compound  space group  system  method  remark  result
La2Co2S5  P-4m2  -  r2SCAN+rVV10  -  ΔH_f -1.56 eV atom⁻¹
Al2ScN3  #108  -  DFT-r2SCAN  -  ΔH_f -1.65 eV atom⁻¹
RuMnBaH6  #9  -  DFT-r2SCAN  -  ΔH_f -0.40 eV atom⁻¹
KFe2Ge3O11H3  #176  -  r2SCAN+U  -  average volume per atom 9.7 Å^3/atom
ZrRhAlO5  #36  -  the learned potential PET-MAD, at its own relaxed structure and not DFT's  -  MLIP-relaxed volume 11.77 Å^3/atom; ML-potential energy of formation for structures optimised with the same potential -2.559 eV atom⁻¹; formation energy with respect to competing phases, with relaxations and energies from the same ML interatomic potential 166 meV atom⁻¹
Y3GeO7  C2221  -  DFT-r2SCAN  -  average volume per atom 12.6 Å^3/atom
Ni2CoGe2  #15  -  DFT-r2SCAN  -  average volume per atom 12.4 Å^3/atom
HfGeS3  #62  -  vdW-DF-cx  -  mass per unit volume 5.21 g/cc; energy above the lowest-energy combination of other phases 2 meV atom⁻¹
Ta3LiN4(011)  #51  -  DFT-r2SCAN  -  electron work function 3.82 eV
Mn4YLu  #119  -  DFT-PBEsol  -  maximum on-site magnetic moment 1.81 μ_B; saturation magnetic polarisation J_s 0.00 T; absolute DOS spin polarization at E_F 0.00 %; energetic preference for ferromagnetism over the lowest-lying alternative ordering -39 meV per magnetic atom
In2AuPd  #225  -  r2SCAN+rVV10  -  average volume per atom 18.3 Å^3/atom
PbY2ZrO6  R3  -  AFQMC on cohesion (with the RPA's size correction)  -  AFQMC atomization energy per atom 6.74 eV atom⁻¹; correlation fraction of the cohesive energy (E_coh^corr/E_coh) 34 %
Pa2GeTe  R-3m  -  r2SCAN+rVV10  -  compression modulus 103 GPa
In2TeO6  #60  no spin  DFT-r2SCAN  -  mass per unit volume 6.88 g/cc; E_coh 4.23 eV atom⁻¹
InHg6NaSi4O4F24(11-1)  #5  -  DFT-r2SCAN  -  surface energy σ 0.36 J/m2
Co3FeY2Lu2C4  #115  -  DFT-r2SCAN  -  maximum on-site magnetic moment 1.89 μ_B; saturation magnetic polarisation J_s 0.00 T; absolute DOS spin polarization at E_F 0.00 %; energetic preference for ferromagnetism over the lowest-lying alternative ordering -85 meV per magnetic atom
Mn3TiZrSi(11-22)  #186  -  DFT-r2SCAN  -  surface energy σ 2.04 J/m2
Ru2NdO5  #62  -  DFT-r2SCAN  4f moments left out; the magnetic order is undecided  maximum on-site magnetic moment 0.82 μ_B; energetic preference for ferromagnetism over the lowest-lying alternative ordering -4 meV per magnetic atom
PtCaBaAs2  #36  -  DFT-r2SCAN  -  magnetic moment per atom 0.00 μB per atom
TiNi2BiO6  #148  -  r2SCAN+U+rVV10  -  ΔH_f -1.77 eV atom⁻¹
BaSrCu2S3  I4mm  -  DFT-r2SCAN  -  mass per unit volume 4.20 g/cc; energy above the lowest-energy combination of other phases 162 meV atom⁻¹; E_coh 4.28 eV atom⁻¹
Sb2SiS6  C2/c  -  r2SCAN+rVV10  -  calculated VBM–CBM gap 2.16 eV
AlMnF7  #59  -  r2SCAN+U  -  average volume per atom 15.2 Å^3/atom
Ni2La5As  #14  -  DFT-r2SCAN  -  mass per unit volume 6.77 g/cc; energy above the lowest-energy combination of other phases 39 meV atom⁻¹; E_coh 4.56 eV atom⁻¹; density of states at the Fermi energy 0.83 per eV per atom
WTi2CoN5  #12  -  DFT-r2SCAN  -  ΔH_f -0.96 eV atom⁻¹
Cu3Co2La  #191  double counting: fixed, bands: pbesol, kelvin: 600  PBEsol+DMFT at 600 K with a fixed double counting, paramagnetic  -  E_g (DMFT, paramagnetic) 0.0 eV; DFT+DMFT mass enhancement factor 2.29; γ per formula unit (DMFT) 67.0 mJ/(mol K²); maximum single-axis long-lived local moment of the paramagnetic phase from DMFT 0.79 μ_B; largest instantaneous local magnetic moment along one axis from DMFT 1.56 μ_B
Zn5Te3Se2  #115  -  r2SCAN+rVV10  -  average volume per atom 25.7 Å^3/atom
B2S  #164  -  DFT-r2SCAN  -  average volume per atom 10.1 Å^3/atom
Pd5Ni3  #229  -  DFT-r2SCAN  -  maximum on-site magnetic moment 1.04 μ_B; saturation magnetic polarisation J_s 0.46 T; absolute DOS spin polarization at E_F 78 %; energetic preference for ferromagnetism over the lowest-lying alternative ordering 7 meV per magnetic atom
CsMn2SbBr2  P-1  -  r2SCAN+rVV10  -  average volume per atom 32.7 Å^3/atom
Mo2O5  C2/c  -  DFT-HSE06  -  calculated VBM–CBM gap 1.17 eV
TlNaBr4  #19  -  r2SCAN+rVV10  -  average volume per atom 31.5 Å^3/atom